| Crystal | Symmetry | System | Method | Remark | Result |
|---|---|---|---|---|---|
| Sn$_5$O$_6$ | P2/c, #13 | - | r2SCAN+rVV10 | - | mean atomic volume 16.5 A^3/atom |
| Ba$_2$Ge$_2$BN | Ama2, #40 | - | r2SCAN+rVV10 | - | net magnetic moment μ 0.00 μB per atom |
| AlCaSrSbO$_6$ | Pc, #7 | - | DFT-r2SCAN | - | ΔE$_f$ -2.78 eV/atom |
| HoHI$_2$ | P6$_3$/mmc, #194 | - | r2SCAN+rVV10 | - | volumetric mass density 6.69 g/cc; formation energy with respect to competing phases -63 meV/atom |
| ZnGa2SnN4 | Pmn21 | - | DFT-r2SCAN | - | volumetric mass density 6.37 g/cc; formation energy with respect to competing phases 10 meV/atom; crystal binding energy relative to isolated atoms 4.06 eV/atom |
| AlOsRu$_6$Zr$_6$ | R$\bar{3}$, #148 | (41$\bar{5}$0)-oriented surface | DFT-r2SCAN | - | WF 3.64 eV |
| BeCdS$_2$ | I$\bar{4}$2d, #122 | - | DFT-HSE06 | - | mean atomic volume 19.0 A^3/atom |
| Cs$_3$C$_{14}$ | P$\bar{1}$, #2 | - | r2SCAN+rVV10 | - | mean atomic volume 13.0 A^3/atom |
| Mo$_2$V$_4$TiHfO$_{20}$ | P1, #1 | - | DFT-r2SCAN | - | mean atomic volume 15.9 A^3/atom |
| Sn$_{17}$Ti$_5$Bi$_2$O$_{48}$ | C2, #5 | - | r2SCANh | - | calculated energy gap including spin-orbit interaction 1.88 eV; formation energy with respect to competing phases 51 meV/atom |
| SnIn$_3$Cu$_2$ | Fmm2, #42 | - | DFT-r2SCAN | - | mean atomic volume 19.7 A^3/atom |
| Sb$_{32}$O$_{45}$ | R3m, #160 | - | r2SCAN+rVV10 | - | volumetric mass density 5.60 g/cc; formation energy with respect to competing phases 27 meV/atom; crystal binding energy relative to isolated atoms 4.18 eV/atom |
| Ga$_3$CuP$_2$S$_2$ | P$\bar{4}$m2, #115 | - | DFT-HSE06 | - | calculated minimum direct band gap 1.88 eV |
| AlZn$_3$CuSr$_4$Na$_2$Si$_5$ | R3m, #160 | - | r2SCAN+rVV10 | - | mean atomic volume 22.8 A^3/atom |
| KW2O4F5 | P2/c | (001) surface | HSE06, as a correction to r2SCAN+rVV10 | - | ionisation energy calculated with HSE06 10.31 eV; EA (HSE06, most stable surface) 5.89 eV |
| CsHfVO5 | Pna21 | (100) surface | DFT-r2SCAN | - | surface energy 0.91 J/m^2 |
| SrLi$_2$SiO$_4$ | I$\bar{4}$2m, #121 | - | an estimate of Ce³⁺'s light (r2SCAN+U ΔSCF and a learned potential's force constants, scaled to measurement) | - | est. Ce(III) 5d-to-4f transition energy in emission 3.33 eV |
| SnReTa$_2$ | P4/nmm, #129 | (001)-oriented surface | DFT-r2SCAN | - | WF 5.01 eV |
| Nb$_7$S$_{12}$F | R3, #146 | - | r2SCAN+rVV10 | - | shear modulus 45 GPa; Young's modulus 111 GPa |
| Ti2OsIr2Ge2 | I-42d | (112) surface | DFT-r2SCAN | may be polar | surface energy 2.14 J/m^2 |
| OsNi$_{23}$O$_{24}$ | P$\bar{3}$m1, #164 | - | r2SCAN+U | - | mean atomic volume 9.2 A^3/atom |
| Ni$_5$Pr | P6/mmm, #191 | (0001)-oriented surface | RPBE | - | RPBE adsorption energy of C 1.91 eV; RPBE adsorption energy of O -0.81 eV; ΔE_C* − ΔE_O* (RPBE) 2.72 eV |
| IrBa$_2$O$_4$ | C2, #5 | (11$\bar{1}$)-oriented surface | DFT-r2SCAN | perhaps lowered by a distortion | surface energy 0.81 J/m^2 |
| Nb$_5$Na$_6$SbF$_{36}$ | P1, #1 | - | optB86b-vdW | - | mean atomic volume 14.5 A^3/atom |